[DFT (PBEsol)] cubic AlCNi3 (space group Pm-3m, No. 221) (remark: without LO-TO splitting): maximum zone-center phonon frequency (no LO-TO splitting) = 671 cm^-1
[DFT (PBEsol)] tetragonal InCr2 (space group I4/mmm, No. 139): V/N = 14 Å^3/atom
[DFT (PBEsol)] MgGaAlSe4 (space group I-4), at 2 GPa (remark: without LO-TO splitting): maximum zone-center phonon frequency (no LO-TO splitting) = 380 cm^-1
[LDA (VWN)] trigonal hafnium ditelluride (space group P-3m1, No. 164): density of states N(E) averaged over approximately EF ± 0.2 eV = 0.309 states/eV per atom, Fermi-surface average of vF = 5.213 10⁵ m/s
[DFT (PBEsol)] RbKAl2F8 (space group Cmmm): low-frequency dielectric constant = 9
[DFT (r2SCAN)] orthorhombic TiTaSiGe (space group Pmm2, No. 25): density of states N(E) averaged over approximately EF ± 0.2 eV = 0.438 states/eV per atom
[DFT (PBEsol)] orthorhombic AlIn2Sb3 (space group Imm2, No. 44): E_form = -0.1 eV/atom
[DFT (LDA)] CoNi2Si6 (space group Immm): density of states N(E) averaged over approximately EF ± 0.2 eV = 0.141 states/eV per atom
[SevenNet-l3i5 (machine-learned potential)] trigonal Ba3Si6N4O9 (space group P3, No. 143), (0001) in-plane biaxial strain of +3%: V/N = 15 Å^3/atom
[DFT (PBE)] orthorhombic Al4Pd3Ag3La2 (space group Amm2, No. 38), (100) in-plane biaxial strain of -0.8%: calculated VBM–CBM gap = 0.0 eV
[DFT (PBEsol)] cubic Cr4AlCuS8 (space group F-43m, No. 216), (111) in-plane biaxial strain of +2% (remark: doubtful): density of states N(E) averaged over approximately EF ± 0.4 eV = 0.120 states/eV per atom, spin polarization around the Fermi energy = 31.01 %
[DFT (PBE)] trigonal SnSi4C5 (space group P3m1, No. 156), (0001) biaxial strain, ε∥ = -3.6%, ε⊥ = 0: strain energy = 51.96 meV/atom, mean biaxial stress (tension positive) = -21.24 GPa